DFT results

compound  space group  case  functional  remark  surface energy [J/m²]  experimental value
SnCa2Te3(010) surface  Immm  9.5 Å film  HSE06  -  0.30  -
SiGe2N4(010) surface  P2_1/m  6.0 Å film  r2SCAN  -  2.40  -
PdPt5Ge2Si(010) surface  Amm2  5.7 Å film  r2SCAN  -  1.43  -
Ca2RaAs2(11-20) surface  P-3m1  9.7 Å film  PET-MAD-S 1.6+D3(BJ) (machine-learned potential)  -  0.86  -
ordered CoIn0.2Al0.8(110) surface  P4/mmm  4.0 Å film  SevenNet-0 (machine-learned potential)  -  1.93  -
Ag2RuSc3(110) surface  P4/mmm  4.6 Å film  r2SCAN  -  1.38  -
AlNi7(100) surface  I4/mmm  8.7 Å film  PET-OMat-S (machine-learned potential)  -  2.36  -
InNbTa(100) surface  I4mm  8.7 Å film  optB86b-vdW  doubtful: it includes the strain energy of another functional's geometry  2.44  -
Al2CuPd2Y3Mg(110) surface  Amm2  7.5 Å film  HSEsol  doubtful: it includes the strain energy of another functional's geometry  1.48  -
Y3ScAl4  P4/mmm  (110) surface, 12.4 Å film  r²SCAN+D3(BJ)-ATM  -  1.34  -
ordered In0.5Ga0.5As0.5Sb0.5(010) surface  Cm  8.6 Å film  r2SCAN  -  0.48  -
RuTaGe(11-20) surface  P-6m2  8.5 Å film  HSE06  doubtful: it includes the strain energy of another functional's geometry  2.56  -
zinc-blende InP  F-43m  (110) surface, 6.2 Å film  WC  doubtful: it includes the strain energy of another functional's geometry  0.77  surface energy 0.86 J/m² ((110) face, fracture surface energy)
In2IrLa(001) surface  Cmcm  12.2 Å film  SevenNet-l3i5 (machine-learned potential)  -  0.73  -
In2Se(0001) surface  P6_3/mmc  11.3 Å film  PBEsol  -  0.29  -
Mn3B4  Immm  (100) surface, 4.4 Å film  PBEsol  doubtful  3.55  -